Computed values

crystal  symmetry  case  expt.  theory  remark  result
AlInO3  R3m  (11-20)-plane biaxial strain: -1.2%  -  r2SCAN meta-GGA  -  V/N 11 Å^3/atom
NiCaC  P42/mmc  -  -  HSE06 hybrid DFT  -  N(E) within ~0.2 eV of EF 0.311 states/eV per atom; G_VRH 48.93 GPa; aggregate Young's modulus Y (VRH) 126.3 GPa; elastic stiffness constant C11 305.2 GPa; elastic stiffness constant C12 23.41 GPa; elastic stiffness constant C13 44.22 GPa
WMoS6  P4/n  -  -  DFT (PBEsol)  doubtful: it relaxed to a cell whose proportions differ from the given one's by over 8%  B0 30 GPa
CuGePS  R3m  sheared by +1.12% between the [1-100] and [11-20] axes  -  HISS  doubtful  computed VBM–CBM gap 1.0 eV
AlGaIn2P4  Pm  -3% axial strain in the [010] direction  unstrained Al0.25Ga0.25In0.5P (alloy, F-43m): band gap = 2.25 eV (disordered alloy, at direct-indirect crossover composition)  HSE06 hybrid DFT  -  computed VBM–CBM gap 1.6 eV
GaAl2B2Sb5  Imm2  -  -  r2SCAN meta-GGA  doubtful: the gap is so narrow that the bands may be inverted  harmonic mean of the directional hole effective masses 0.160 mₑ
Pb5C2Ge2Sn  R3m  -  -  optB88-vdW  -  N(E) within ~0.2 eV of EF 0.472 states/eV per atom
Zn2CaTeO6  R3  -  -  DFT (PBEsol)  -  lowest zone-center optical phonon frequency (negative if imaginary) 92.63 cm-1; ⟨ε∞⟩ 4.251; directionally averaged long-wavelength refractive index 2.062; ne − no -0.043
Ni4SrBa3Si4  I4mm  -  -  MACE-MPA-0 (machine-learned potential)  -  V/N 27 Å^3/atom
SnAg4Sb  P4/mmm  (110)-plane biaxial strain: +0.5%  -  PET-MAD-S 1.6 (machine-learned potential)  without LO-TO splitting  highest phonon wavenumber at q = 0 (without LO–TO splitting) 145 cm-1
InPtTi6  Pm-3  -  -  MS-B86bl  -  ΔHf -0.4 eV atom⁻¹
HfK2Cl2I4  C2/m  [001] axis strained by +2.4%, remaining dimensions unchanged  -  r2SCAN meta-GGA  -  nearest-neighbor distance averaged over all atoms 2.818 Å; minimum first-shell coordination distance d_min of Cl 2.426 Å; longest Cl–neighbour distance in the first coordination sphere 2.426 Å
YSeI  Pmmn  -  -  r2SCAN+D3(BJ)  -  lowest zone-center optical phonon frequency (negative if imaginary) 41.80 cm-1
Nb2TaN3  Imm2  -  -  SevenNet-l3i5+D3(BJ) (machine-learned potential)  without LO-TO splitting  highest phonon wavenumber at q = 0 (without LO–TO splitting) 505 cm-1
Ba4SeTe3  Pmmm  -  -  r2SCAN+D4  -  harmonic mean of the directional hole effective masses 0.470 mₑ
Mg2C3  C2/m  +2.4% axial strain in the [001] direction  -  DFT (PBEsol)  -  lowest zone-center optical phonon frequency (negative if imaginary) 228.9 cm-1